compound	symmetry	case	method	result	measured
In2AlAs3	I4/mmm	on the lattice of In2GaAs3	HSE06	calculated bandgap energy 0.00 eV	-
copper aluminum disulfide (CuAlS₂)	No. 1	-	HSE06	photon energy at which the absorption coefficient reaches 10 μm⁻¹ 3.617 eV; reflectivity at 589 nm 19.49 %; refractive index at a wavelength of 589 nm 2.581; imaginary refractive index (589 nm) 0.009; refractive index at a wavelength of 193 nm 2.630; imaginary refractive index (193 nm) 1.012	CuAlS2 (chalcopyrite, I-42d): refractive index = 2.4